Task: estimate the DFT-r2SCAN result for LiCuCdGeS4 (Pc).
Answer: energy of formation -0.8 eV per atom